{"formula": "WReTe4", "case": "sheet", "xc": "r2SCAN", "workfunction [eV]": 4.4}
{"formula": "MgCaSi2O6 diopside", "case": "(001)-plane biaxial strain: +2%", "xc": "PBEsol", "harmonic mean of the directional hole effective masses [m_e]": 1.862, "strain energy [meV per atom]": 5.267, "mean in-plane normal stress in the tension-positive convention [GPa]": 3.975}
{"formula": "CuAl5Ag", "sg": "P-6m2", "xc": "PBE", "cell volume per atom [A^3/atom]": 16}
{"formula": "InGa3O6", "sg": "Cm", "case": "at 9 GPa", "xc": "PBE+D3(BJ)", "remark": "doubtful", "harmonic mean of the directional hole effective masses [m_e]": 0.898}